First-principles data

According to HSE06, FeSc7Br12 (R-3) has a sizes of the largest moments within atomic spheres (Fe) of 1.23 μB and a sizes of the largest moments within atomic spheres (Sc) of 0.17 μB.
According to HSE06, monoclinic nickel gold telluride NiAuTe4 (P2/m) has a sizes of the largest moments within atomic spheres (Ni) of 1.04 μB.
According to HSE06, rhombohedral yttrium dichloride (R3m) has a sizes of the largest moments within atomic spheres (Y) of 0.32 μB.
According to HSE06, monoclinic potassium lithium platinum oxide K2LiPt2O6 (C2/m) has a sizes of the largest moments within atomic spheres (O) of 0.17 μB and a sizes of the largest moments within atomic spheres (Pt) of 0.17 μB.
At the HSE06 level, trigonal Fe2O(CO3)2 (P321) shows a sizes of the largest moments within atomic spheres (Fe) of 3.71 μB.
At the HSE06 level, Ba4Ru3TaO12 (R-3m) shows a sizes of the largest moments within atomic spheres (Ru) of 0.95 μB and a sizes of the largest moments within atomic spheres (O) of 0.11 μB.
At the HSE06 level, Ba6Co7F26 (Cm) shows a sizes of the largest moments within atomic spheres (Co) of 2.64 μB.
According to HSE06, orthorhombic vanadium oxide V6O11 (Cmcm) has a sizes of the largest moments within atomic spheres (V) of 1.44 μB.
According to HSE06, triclinic Fe10OF19 (P1) has a sizes of the largest moments within atomic spheres (Fe) of 3.87 μB and a sizes of the largest moments within atomic spheres (O) of 0.24 μB.
According to HSE06, orthorhombic sodium ferrate (Cmcm) has a sizes of the largest moments within atomic spheres (Fe) of 1.44 μB.
According to HSE06, monoclinic Fe2O(SO4)2 (C2/m) has a sizes of the largest moments within atomic spheres (Fe) of 4.02 μB.
At the HSE06 level, triclinic scandium titanium oxide Sc3TiO6 (P-1) shows a sizes of the largest moments within atomic spheres (Ti) of 0.70 μB.
At the HSE06 level, tellurohauchecornite (BiNi9TeS8) shows a sizes of the largest moments within atomic spheres (Ni) of 1.08 μB.
According to HSE06, monoclinic strontium iron fluoride Sr2FeF7 (P21/c) has a sizes of the largest moments within atomic spheres (Fe) of 4.14 μB.
At the HSE06 level, rhombohedral MnTiF6·6H2O (R-3) shows a sizes of the largest moments within atomic spheres (Mn) of 4.31 μB.
At the HSE06 level, Cs4Fe2O5 (C2/c) shows a sizes of the largest moments within atomic spheres (Fe) of 3.66 μB and a sizes of the largest moments within atomic spheres (O) of 0.24 μB.
According to HSE06, triclinic barium niobium fluoride BaNbF6 (P-1) has a sizes of the largest moments within atomic spheres (Nb) of 0.47 μB.
At the HSE06 level, monoclinic rubidium potassium rhodium oxide Rb3KRh2O6 (C2/m) shows a sizes of the largest moments within atomic spheres (Rh) of 0.44 μB and a sizes of the largest moments within atomic spheres (O) of 0.19 μB.
According to HSE06, Ba2Mo3O10 (C2/m) has a sizes of the largest moments within atomic spheres (Mo) of 0.47 μB.
At the HSE06 level, orthorhombic osmium oxide pentafluoride (Pna21) shows a sizes of the largest moments within atomic spheres (Os) of 0.40 μB and a sizes of the largest moments within atomic spheres (O) of 0.12 μB.
At the HSE06 level, trigonal potassium lithium manganese bromide KLiMnBr6 (P312) shows a sizes of the largest moments within atomic spheres (Mn) of 3.57 μB.
According to HSE06, monoclinic yttrium vanadium fluoride YVF5 (C2/c) has a sizes of the largest moments within atomic spheres (V) of 2.25 μB.
At the HSE06 level, monoclinic copper manganese iridium oxide CuMnIrO6 (C2/c) shows a sizes of the largest moments within atomic spheres (Mn) of 2.57 μB, a sizes of the largest moments within atomic spheres (Ir) of 1.09 μB, a sizes of the largest moments within atomic spheres (Cu) of 0.78 μB and a sizes of the largest moments within atomic spheres (O) of 0.22 μB.
According to HSE06, monoclinic KNpO2(NO3)3 (C2/c) has a sizes of the largest moments within atomic spheres (Np) of 0.78 μB.
According to HSE06, cubic copper tungsten oxide Cu3WO6 (Pa-3) has a sizes of the largest moments within atomic spheres (Cu) of 0.74 μB.
According to HSE06, trigonal cesium lithium chromium bromide Cs3LiCr2Br9 (P-3m1) has a sizes of the largest moments within atomic spheres (Cr) of 3.29 μB.
According to HSE06, monoclinic silver lead fluoride Ag7PbF12 (Cm) has a sizes of the largest moments within atomic spheres (Ag) of 0.55 μB and a sizes of the largest moments within atomic spheres (F) of 0.12 μB.
According to HSE06, monoclinic rubidium bismuth gold chloride RbBiAuCl6 (C2) has a sizes of the largest moments within atomic spheres (Au) of 0.48 μB and a sizes of the largest moments within atomic spheres (Cl) of 0.11 μB.
According to HSE06, trigonal V3ICl7 (P3m1) has a sizes of the largest moments within atomic spheres (V) of 2.36 μB.
At the HSE06 level, orthorhombic Mn3SiO4F2 (Pnma) shows a sizes of the largest moments within atomic spheres (Mn) of 4.23 μB.
At the HSE06 level, monoclinic CaCr(PO4)2 (C2/m) shows a sizes of the largest moments within atomic spheres (Cr) of 1.73 μB.
According to HSE06, monoclinic rubidium palladium fluoride RbPdF4 (C2/c) has a sizes of the largest moments within atomic spheres (Pd) of 0.59 μB.